Simulation summary

Within a mean-field microkinetic model on rev-vdW-DF2 (worse than guessing on published processes), thermal ALD of PtSi on Si-terminated PtSi(011) (axes b < a < c) from Pt(CH3)3Cp, then SiH2I2 (doses: 10 Pa for 2 s then 100 Pa for 10 s, with 5 s purges) (remark: this model missed its lab check; the model has no sink for the precursor's carbon, so any that stays limits growth; some by-products' volatility is assumed; no growth of PtSi, with solid C favoured; that may be false, as this functional puts deposition too far uphill; not yet steady) is found to have a net Pt GPC at 300 °C of 0.0061 atoms/nm² and a net Si GPC at 300 °C of 0.0061 atoms/nm².